First-principles data

## wurtzite GaN alloyed with Ca and Si at 8.33% and 8.33% of the cation sites, respectively, (0001) growth plane, -2% biaxial strain, one quasi-random Ga40Ca4Si4N48 simulation cell, free of domain walls
r2SCAN+rVV10 results
remark: this method missed its lab check
out-of-plane d33,f of a substrate-clamped film: 1.25 pm/V

## wurtzite-type AlN with lutetium substituted on 33.3% of the cation sites, (0001) growth plane, 0% biaxial strain, one quasi-random Al32Lu16N48 simulation cell, free of domain walls
r2SCAN results
remark: the same calculation in r2SCAN+rVV10 missed its lab check
out-of-plane d33,f of a substrate-clamped film: 9.12 pm/V

## wurtzite-type GaN with scandium substituted on 50% of the cation sites, (0001) growth plane, -1% biaxial strain, one quasi-random Ga24Sc24N48 simulation cell, free of domain walls
r2SCAN results
remark: the same calculation in r2SCAN+rVV10 missed its lab check
out-of-plane d33,f of a substrate-clamped film: 11.20 pm/V

## Al-substituted polar orthorhombic HfO2 with Al on 6.25% of cation sites and 1.56% of the O sites vacant to compensate it, (111) thin film under -1% epitaxial strain, equal biaxial, one Hf30Al2O63 SQS supercell, single-domain, Cartesian 1 along the longest lattice vector of the polar cell, 3 along +P with fluorite as the zero of polarization
r2SCAN results
remark: not checked against measurements
out-of-plane d33,f of a substrate-clamped film: -5.36 pm/V

## Ce-doped polar orthorhombic Hf0.5Zr0.5O2 (Pca2₁) with Ce on 12.5% of cation sites, (111) thin film under 0% epitaxial strain, equal biaxial, one Hf14Zr14Ce4O64 SQS supercell, single-domain, Cartesian 1 along the longest lattice vector of the polar cell, 3 along +P with fluorite as the zero of polarization
r2SCAN results
remark: not checked against measurements
out-of-plane d33,f of a substrate-clamped film: -2.86 pm/V

## Ca-substituted polar orthorhombic Hf0.5Zr0.5O2 with Ca on 3.12% of cation sites and 1.56% of the O sites vacant to compensate it, (111) thin film under -3% epitaxial strain, equal biaxial, one Zr16Hf15CaO63 SQS supercell, single-domain, Cartesian 1 along the longest lattice vector of the polar cell, 3 along +P with fluorite as the zero of polarization
LDA results
remark: not checked against measurements
out-of-plane d33,f of a substrate-clamped film: -5.53 pm/V

## wurtzite ZnS with Ca on 16.7% of the cation sites, stress-free, one quasi-random Zn40Ca8S48 cell, single domain
HSE06 results
remark: not checked against measurements; functionals disagree widely
clamped-film piezoelectric coefficient d33,f along c: 6.68 pm/V

## polar orthorhombic (Pca21) ZrO2 with Ga on 12.5% of the cation sites and F on 6.25% of the anion sites, stress-free, one quasi-random Zr28Ga4O60F4 cell, single domain, axis 1 the long one and 3 along the polarization as counted from fluorite
HSE06 results
remark: not checked against measurements; functionals disagree widely
clamped-film piezoelectric coefficient d33,f along c: 0.32 pm/V

## Ti-doped polar orthorhombic Hf0.5Zr0.5O2 (Pca2₁) with Ti on 6.25% of cation sites, (001) thin film under +1% epitaxial strain, equal biaxial, one Hf15Zr15Ti2O64 SQS supercell, single-domain, Cartesian 1 along the longest lattice vector of the polar cell, 3 along +P with fluorite as the zero of polarization
LDA results
remark: not checked against measurements
out-of-plane d33,f of a substrate-clamped film: -6.01 pm/V

## wurtzite AlN alloyed with Mg and Ti at 16.7% and 16.7% of the cation sites, respectively, (0001) growth plane, -3% biaxial strain, one quasi-random Al32Mg8Ti8N48 simulation cell, free of domain walls
r2SCAN+rVV10 results
remark: this method missed its lab check
out-of-plane d33,f of a substrate-clamped film: 3.15 pm/V

## wurtzite-type AlN with yttrium substituted on 33.3% of the cation sites, (0001) growth plane, -1% biaxial strain, one quasi-random Al32Y16N48 simulation cell, free of domain walls
LDA results
remark: the same calculation in r2SCAN+rVV10 missed its lab check
out-of-plane d33,f of a substrate-clamped film: 9.06 pm/V

## wurtzite AlN with B on 16.7% of the cation sites, (0001) film at +1% biaxial strain, one quasi-random Al40B8N48 cell, single domain
LDA results
remark: the same calculation in r2SCAN+rVV10 missed its lab check
out-of-plane d33,f of a substrate-clamped film: 4.68 pm/V

## wurtzite AlN alloyed with Mg and Zr at 8.33% and 8.33% of the cation sites, respectively, (0001) growth plane, -1% biaxial strain, one quasi-random Al40Mg4Zr4N48 simulation cell, free of domain walls
PBEsol results
remark: the same calculation in r2SCAN+rVV10 missed its lab check
out-of-plane d33,f of a substrate-clamped film: 5.83 pm/V

## wurtzite-type GaN with scandium substituted on 8.33% of the cation sites, (0001) growth plane, 0% biaxial strain, one quasi-random Ga44Sc4N48 simulation cell, free of domain walls
r2SCAN results
remark: the same calculation in r2SCAN+rVV10 missed its lab check
out-of-plane d33,f of a substrate-clamped film: 2.64 pm/V

## polar orthorhombic (Pca21) ZrO2 with Ba on 3.12% of the cation sites and compensating vacancies on 1.56% of the O sites, (111) film at -3% biaxial strain, one quasi-random Zr31BaO63 cell, single domain, axis 1 the long one and 3 along the polarization as counted from fluorite
PBEsol results
remark: not checked against measurements
out-of-plane d33,f of a substrate-clamped film: -5.72 pm/V

## wurtzite-type GaN with boron substituted on 16.7% of the cation sites, (0001) growth plane, +1% biaxial strain, one quasi-random Ga40B8N48 simulation cell, free of domain walls
r2SCAN+rVV10 results
remark: this method missed its lab check; linear only in small strains; functionals disagree widely
out-of-plane d33,f of a substrate-clamped film: -3.79 pm/V